Simulation summary

ZnRuFeW (space group F-43m), 99Ru Mössbauer spectrum by DFT (r2SCAN) => isomeric shift of ruthenium referred to Ru metal -0.08 mm/s, nuclear quadrupole coupling constant of ruthenium 0.05 mm/s, EFG V_zz (Ru) 0.64 ×10²¹ V/m², η_Q(Ru) 0.00
ZrRuTe (space group F-43m), 99Ru Mössbauer spectrum by DFT (r2SCAN) => isomeric shift of ruthenium referred to Ru metal -0.52 mm/s, nuclear quadrupole coupling constant of ruthenium 0.00 mm/s
RuOF (space group P21/c), 99Ru Mössbauer spectrum by DFT (r2SCAN) => isomeric shift of ruthenium referred to Ru metal -0.65 mm/s, nuclear quadrupole coupling constant of ruthenium -0.77 mm/s, EFG V_zz (Ru) -9.88 ×10²¹ V/m², η_Q(Ru) 0.29
Ru2PrP2 (space group I4/mmm), 99Ru Mössbauer spectrum by DFT (r2SCAN) => isomeric shift of ruthenium referred to Ru metal -0.42 mm/s, nuclear quadrupole coupling constant of ruthenium 0.23 mm/s, EFG V_zz (Ru) 2.98 ×10²¹ V/m², η_Q(Ru) 0.00